Calculated properties

Ruddlesden–Popper Sr3Ti2O7, Bi substituting for Ti (BiTi), sublattice concentration 1/8 by PET-OMat-S+D3(BJ) (machine-learned potential) => energy of substitution 8.19 eV
SrMgPd2Ga (space group I-4m2) by r²SCAN => a-axis lattice constant 4.257 Å, unit-cell parameter c 11.51 Å, mass density 6.279 g/cm^3, mean NN distance 2.747 Å, shortest interatomic distance 2.606 Å
CdAt2 (space group R-3m, No. 166), 2D sheet, 2-layer stack by HSE06+D3 => mean NN distance 3.087 Å, thickness between the outermost atoms 10.85 Å, average layer-to-layer distance 7.288 Å
Nb2Ti3C5(100) surface (space group C2/m, No. 12), 8.9 Å slab by r²SCAN+SOC => work function φ 3.91 eV
K2CuVSe4(100) surface (space group Fddd, No. 70), 4.2 Å slab by r²SCAN+rVV10 => largest atomic spin magnetic moment 2.458 μB
CsRbSnI6 (space group F-43m), Ga substituting for Sn, 1 in 4 by PBEsol => energy of substitution 0.63 eV
CePtBi (space group F-43m, No. 216) by PBEsol => a-axis lattice constant 6.762 Å
auricupride (AuCu3), (311) slab, 6.7 Å slab by WC (remark: doubtful: it includes the strain energy of another functional's geometry) => surface formation energy 1.64 J m-2
Mo5Ir4Rh(110) surface (space group P4/mmm, No. 123), 3.9 Å slab by r²SCAN => work function φ 4.53 eV
Ag4Hg2SiGeSe4Te4 (space group C2, No. 5) by PBEsol => ΔE_mix vs. C2 Ag2HgGeSe2Te2 and C2 Ag2HgSiSe2Te2 0.783 meV/atom
Fr2SnI4(100) surface (space group I4/mmm, No. 139), 15.3 Å slab by PBEsol => calculated min. direct gap 1.189 eV
Mg4AlSn (space group P4/mmm), (101) surface, 15.4 Å film by vdW-DF-C09 => work function φ 3.34 eV
Hf5Ga2C3 (space group C2/m), P substituting for C (site 2 of 2), 1 in 9 by HSE06 => energy of substitution 0.63 eV
YMn2PN (space group Cmcm, No. 63) by r²SCAN (remark: doubtful: it relaxed to a cell whose proportions differ from the given one's by over 8%) => density of states within about 0.4 eV of the Fermi energy 0.447 states/eV per atom, spin polarisation of the electronic states near the Fermi level 9.68 %, largest atomic spin magnetic moment 2.436 μB
CrZn4, (110)-oriented slab, ~13 Å slab cut parallel to {210} of the cubic parent structure, with Cu occupying the outermost Zn sites by HSE06 => density of states within about 0.2 eV of the Fermi energy 0.261 states/eV per atom, spin polarisation of the electronic states near the Fermi level -20.76 %
Ba2Sn3S8 (space group C2/m), Se substituting for S (site 2 of 3), 1 in 16 by r²SCAN => a-axis lattice constant 15.09 Å, cell length b 7.743 Å, unit-cell parameter c 6.597 Å, mean distance between the dopant and its 2 nearest neighbours 2.670 Å, relative change in volume per atom 0.706 %
Bi2S2Se(010) surface (space group Immm, No. 71), 13.8 Å slab by HISS => calculated E_gap 1.73 eV
IrCo2Al3 (space group P4/mmm, No. 123), neutral Ir-on-Al antisite (IrAl) (next to 6 Al and 8 Co), 24-site supercell by r²SCAN => density of states within about 0.4 eV of the Fermi energy 0.329 states/eV per atom, spin polarisation of the electronic states near the Fermi level 12.37 %, net magnetic moment of the simulation cell (spin only) 7.445 μB, largest atomic spin magnetic moment 1.101 μB
Ti7VSi8 (space group Pmmm, No. 47), Ta substituting for Ti (Ta(Ti)) (site 5 of 5), sublattice concentration 1/14 by vdW-DF-cx => density of states within about 0.4 eV of the Fermi energy 0.643 states/eV per atom
aluminium oxide (space group Cm, No. 8), neutral O monovacancy (VO) (3-fold site), in the oxygen-rich limit, using a cell of 30 atoms by LAK (remark: doubtful: it includes the strain energy of another functional's geometry) => E_form 7.20 eV
Li2UMo2O10 (space group P-1, No. 2), neutral O monovacancy (VO) (site 1 of 5), 30-site supercell by HSE06 => calculated width of the largest electronic gap close to EF 2.481 eV, calculated energy gap between occupied and unoccupied states 2.206 eV
Sc5N4 (space group R-3m, No. 166), neutral Sc monovacancy (VSc) (site 3 of 3), 36-site supercell by AM05 => density of states within about 0.4 eV of the Fermi energy 0.245 states/eV per atom
NaCdP (space group F-43m, No. 216) by PBEsol (remark: doubtful: the gap is so narrow that the bands may be crossed or inverted) => calculated E_gap 0.12 eV
Fe3Ga2(11-20) surface (space group R-3m, No. 166), 8.1 Å slab by HSE12 (remark: doubtful: the cells may be in different spin or electronic states, so their differences needn't come from the stated change) => density of states within about 0.2 eV of the Fermi energy 0.207 states/eV per atom, spin polarisation of the electronic states near the Fermi level 5.82 %, largest atomic spin magnetic moment 3.190 μB
CoSn4 (space group Ccce) by r²SCAN => formation enthalpy 0.08 eV per atom
CaMg5Sc4 (space group P4/mmm, No. 123), La substituting for Sc (LaSc) (next to 8 Mg and 6 Sc), sublattice concentration 1/16 by r²SCAN+SOC => density of states within about 0.4 eV of the Fermi energy 0.956 states/eV per atom
Mg2PbSnTe4 (space group P2/m, No. 10) by PET-OMAD-S (machine-learned potential) => formation enthalpy -0.56 eV per atom
In2GaTeSe2 (space group Cm, No. 8), 2D sheet, 2-layer stack by HSE06+D3 (remark: doubtful) => electron affinity χ 3.80 eV
Mn6GaGe (space group P-6m2, No. 187) by MS-PBEl => density of states within about 0.4 eV of the Fermi energy 0.935 states/eV per atom, spin polarisation of the electronic states near the Fermi level 1.85 %, largest atomic spin magnetic moment 1.860 μB
SrIrIn2 (space group Cmcm), (001) surface, 4.0 Å film by r²SCAN => surface formation energy 0.94 J m-2
ScZrBi (space group I4/mmm), Hf substituting for Zr, 1 in 10 by r²SCAN => density of states within about 0.4 eV of the Fermi energy 0.920 states/eV per atom
WFe2Ni(100) surface (space group I-4m2, No. 119), 5.4 Å slab by SevenNet-l3i5 (machine-learned potential) => surface formation energy 3.23 J m-2